Calculated properties

1. Sc at the coincidence interface of Cu(111) with Al-terminated α-Al2O3(0001), most stable site, one solute atom per 0.72 nm², matched at 13:4 surface cells, rotated by 13.9°, Al2O3 strained by -4.2% and -4.2%: r2SCAN (remark: an idealized interface, with no sites tried inside the Al2O3) shortest Sc-O distance from the solute 2.00 Å, shortest Sc-Cu distance from the solute 2.41 Å, Bader charge of the Sc solute 1.83 e, Voronoi volume of the Sc solute 12.6 Å³